PET-MAD-S 1.6+D3(BJ) (machine-learned potential) gives GePbC2 (P-4m2, no. 115) a volume per atom of 14.9 Å3/atom.

DFT (r2SCAN) predicts that VZr2N3 (I4/mmm, no. 139) (remark: not the ground state) has a magnetization M of 0.38 μB per atom.